Computed values

At the PBEsol level, AlAu₃ in Imm2 (remark: doubtful) shows an average distance from the Au site to its 12 nearest neighbors of 2.896 angstrom. According to r2SCAN, Au₅Ir₂ in C2/m has an average distance from the Au site to its 12 nearest neighbors of 2.876 angstrom. At the r2SCAN level, Au5Sn in C2/m shows an average distance from the Au site to its 12 nearest neighbors of 2.964 angstrom.